Computed values

crystal & case & method & remark & lower limit of log10 of the uptake rate on oxidized Cu over that on SiO2 at 150 °C & lower limit of log10 of the uptake rate on oxidized Cu over that on SiO2 at 250 °C & lower limit of log10 of the uptake rate on oxidized Cu over that on SiO2 at 350 °C & upper bound on log10(r_ox-Cu/r_SiO2) at 150 °C & upper bound on log10(r_ox-Cu/r_SiO2) at 250 °C & upper bound on log10(r_ox-Cu/r_SiO2) at 350 °C \\
\hline
Cu with native oxide, represented by Cu2O(100) bearing 5.6 bridging OH/nm², compared to a-SiO2 bearing 4.1 OH/nm² & initial uptake of bis(cyclopentadienyl)dihydridomolybdenum with no inhibitor, precursor gas at 10 Pa & transition-state theory on r²SCAN+rVV10 (no better than guessing on published processes) & this method missed its lab check on sticking probabilities; first steps on ideal surfaces, not a film's selectivity; one patch of a glass that a learned potential made; the limits are for a further step that takes 1 s or no time; the slab has a lower form; this approach missed its lab check on selectivity; uptake on SiO2 may be too high; uptake on oxidised Cu may be too low & -12.2 & -6.2 & -4.8 & -4.7 & -4.0 & -3.4 \\